Calculated properties

compound, space group, theory, remark, result
Ge₂SeTe, R3m, r2SCAN+rVV10, -, maximum eigenvalue of the hole effective-mass tensor 0.39 mₑ; VB1–VB2 splitting at the VBM 0.78 eV; smallest vertical gap to the next band up among states near the conduction band edge 0.32 eV; minimum splitting between the top two valence bands near the VBM 0.56 eV; p-type Nv*K* 9.5
YOI, P4/nmm, r2SCAN+rVV10, -, maximum eigenvalue of the hole effective-mass tensor 2.90 mₑ; VB1–VB2 splitting at the VBM 0.30 eV; smallest vertical gap to the next band up among states near the conduction band edge 0.00 eV; minimum splitting between the top two valence bands near the VBM 0.00 eV; splitting between the spin-up and spin-down conduction band minima 0.00 eV; energy separation between the VBM and the opposite-spin valence band edge 0.00 eV
layered LiNbO₂, -, r2SCAN, -, maximum eigenvalue of the hole effective-mass tensor 2.00 mₑ; VB1–VB2 splitting at the VBM 0.44 eV; smallest vertical gap to the next band up among states near the conduction band edge 0.00 eV; minimum splitting between the top two valence bands near the VBM 0.18 eV; n-type Fermi surface complexity factor Nv*K* 2.9
CuRbSc₂Se₄, Cmcm, r2SCAN+rVV10, -, maximum eigenvalue of the hole effective-mass tensor 1.41 mₑ; VB1–VB2 splitting at the VBM 0.13 eV; smallest vertical gap to the next band up among states near the conduction band edge 0.00 eV; minimum splitting between the top two valence bands near the VBM 0.03 eV; average effective mass of the heavier carrier 0.94 mₑ; contrast between electron and hole directions 2.5
AlITe, Pnnm, r2SCAN+rVV10, -, maximum eigenvalue of the hole effective-mass tensor 7.57 mₑ; VB1–VB2 splitting at the VBM 0.05 eV; smallest vertical gap to the next band up among states near the conduction band edge 0.00 eV; minimum splitting between the top two valence bands near the VBM 0.00 eV; electron effective mass averaged in the layer plane 0.27 mₑ
PbAl2S4, Cccm, r2SCAN, -, maximum eigenvalue of the hole effective-mass tensor 2.35 mₑ; VB1–VB2 splitting at the VBM 0.17 eV; smallest vertical gap to the next band up among states near the conduction band edge 0.25 eV; minimum splitting between the top two valence bands near the VBM 0.08 eV
AuI, P4₂/ncm, r2SCAN+rVV10, -, maximum eigenvalue of the hole effective-mass tensor 3.21 mₑ; VB1–VB2 splitting at the VBM 0.00 eV; smallest vertical gap to the next band up among states near the conduction band edge 0.00 eV; minimum splitting between the top two valence bands near the VBM 0.00 eV; maximum electron or hole effective mass over all directions 3.21 mₑ; larger of the electron and hole density-of-states effective masses 1.31 mₑ
Cu₂Se₃Si, Cc, r2SCAN, -, maximum eigenvalue of the hole effective-mass tensor 2.66 mₑ; VB1–VB2 splitting at the VBM 0.11 eV; smallest vertical gap to the next band up among states near the conduction band edge 0.75 eV; minimum splitting between the top two valence bands near the VBM 0.07 eV; average effective mass of the heavier carrier 0.63 mₑ
rocksalt NSc, Fm3̄m, r2SCAN+rVV10, -, maximum eigenvalue of the hole effective-mass tensor 0.42 mₑ; VB1–VB2 splitting at the VBM 0.00 eV; smallest vertical gap to the next band up among states near the conduction band edge 4.73 eV; minimum splitting between the top two valence bands near the VBM 0.00 eV; limited electron density-of-states effective mass 0.73 mₑ
Bi₄BrI₃, Cmc2₁, r2SCAN+rVV10, -, maximum eigenvalue of the hole effective-mass tensor 12.8 mₑ; VB1–VB2 splitting at the VBM 0.03 eV; smallest vertical gap to the next band up among states near the conduction band edge 0.00 eV; minimum splitting between the top two valence bands near the VBM 0.00 eV
MgO₄Sb₂, P2₁/c, r2SCAN, -, maximum eigenvalue of the hole effective-mass tensor 4.87 mₑ; VB1–VB2 splitting at the VBM 0.25 eV; smallest vertical gap to the next band up among states near the conduction band edge 0.65 eV; minimum splitting between the top two valence bands near the VBM 0.09 eV
Ag₂KS₄Sb, I4̄2m, r2SCAN+rVV10, -, maximum eigenvalue of the hole effective-mass tensor 0.99 mₑ; VB1–VB2 splitting at the VBM 1.32 eV; smallest vertical gap to the next band up among states near the conduction band edge 2.02 eV; minimum splitting between the top two valence bands near the VBM 1.16 eV; splitting between the spin-up and spin-down conduction band minima 0.00 eV; energy separation between the VBM and the opposite-spin valence band edge 0.00 eV
AgFeSe₂, Pna2₁, r2SCAN+rVV10, -, maximum eigenvalue of the hole effective-mass tensor 0.99 mₑ; VB1–VB2 splitting at the VBM 0.71 eV; smallest vertical gap to the next band up among states near the conduction band edge 0.00 eV; minimum splitting between the top two valence bands near the VBM 0.56 eV
Cd₅Cl₂Te₄, P4₂/nmc, r2SCAN+rVV10, -, maximum eigenvalue of the hole effective-mass tensor 11.72 mₑ; VB1–VB2 splitting at the VBM 0.00 eV; smallest vertical gap to the next band up among states near the conduction band edge 0.26 eV; minimum splitting between the top two valence bands near the VBM 0.00 eV; splitting between the spin-up and spin-down conduction band minima 0.00 eV; energy separation between the VBM and the opposite-spin valence band edge 0.00 eV
AgNaSe₄W, I222, r2SCAN, -, maximum eigenvalue of the hole effective-mass tensor 1.32 mₑ; VB1–VB2 splitting at the VBM 0.34 eV; smallest vertical gap to the next band up among states near the conduction band edge 0.33 eV; minimum splitting between the top two valence bands near the VBM 0.13 eV; mean intralayer effective mass of holes with the r²SCAN functional 0.93 mₑ
LaO₆SbSn, P312, r2SCAN, -, maximum eigenvalue of the hole effective-mass tensor 4.98 mₑ; VB1–VB2 splitting at the VBM 0.41 eV; smallest vertical gap to the next band up among states near the conduction band edge 1.44 eV; minimum splitting between the top two valence bands near the VBM 0.04 eV
InTeCl, C2/m, r2SCAN+rVV10, -, maximum eigenvalue of the hole effective-mass tensor 3.78 mₑ; VB1–VB2 splitting at the VBM 0.44 eV; smallest vertical gap to the next band up among states near the conduction band edge 1.75 eV; minimum splitting between the top two valence bands near the VBM 0.10 eV
Ca5Sb2O2, P4/mmm, r2SCAN+rVV10, -, maximum eigenvalue of the hole effective-mass tensor 0.97 mₑ; VB1–VB2 splitting at the VBM 0.00 eV; smallest vertical gap to the next band up among states near the conduction band edge 0.36 eV; minimum splitting between the top two valence bands near the VBM 0.00 eV; splitting between the spin-up and spin-down conduction band minima 0.00 eV; energy separation between the VBM and the opposite-spin valence band edge 0.00 eV
LiNbO3-type O₃SnZn, R3c, r2SCAN, -, maximum eigenvalue of the hole effective-mass tensor 6.29 mₑ; VB1–VB2 splitting at the VBM 0.00 eV; smallest vertical gap to the next band up among states near the conduction band edge 4.43 eV; minimum splitting between the top two valence bands near the VBM 0.00 eV
NaMnAs, P4/nmm, r2SCAN+rVV10, -, maximum eigenvalue of the hole effective-mass tensor 10.55 mₑ; VB1–VB2 splitting at the VBM 0.00 eV; smallest vertical gap to the next band up among states near the conduction band edge 0.00 eV; minimum splitting between the top two valence bands near the VBM 0.00 eV
thortveitite-type Ge₂O₇Sc₂, -, r2SCAN, -, maximum eigenvalue of the hole effective-mass tensor 9.98 mₑ; VB1–VB2 splitting at the VBM 0.28 eV; smallest vertical gap to the next band up among states near the conduction band edge 0.26 eV; minimum splitting between the top two valence bands near the VBM 0.05 eV; splitting between the spin-up and spin-down conduction band minima 0.00 eV; energy separation between the VBM and the opposite-spin valence band edge 0.00 eV
antifluorite Rb2O, Fm-3m, r2SCAN, -, maximum eigenvalue of the hole effective-mass tensor 4.31 mₑ; VB1–VB2 splitting at the VBM 0.00 eV; smallest vertical gap to the next band up among states near the conduction band edge 3.08 eV; minimum splitting between the top two valence bands near the VBM 0.00 eV
C₃Ge₂Si, Cmc2₁, r2SCAN, -, maximum eigenvalue of the hole effective-mass tensor 1.23 mₑ; density of states effective mass of holes mdh 1.24 mₑ; VB1–VB2 splitting at the VBM 0.01 eV; minimum splitting between the top two valence bands near the VBM 0.01 eV
Br₂Ga₃SbSe₂, Imm2, "a calculation of effective masses (r2SCAN on HSE06+D3's structure, without spin-orbit coupling)", or more, maximum eigenvalue of the hole effective-mass tensor 50 mₑ